H-covered Si(001)-2×1, strained by +1.5% in its plane, neutral Te atom on Si's site, 2.44 nm² cell / rev-vdW-DF2//r2SCAN+rVV10 (remark: r2SCAN+rVV10 missed its lab check; includes a rearrangement of the surface) / E_seg(9→3), site below a dimer row, negative = favourable -0.17 eV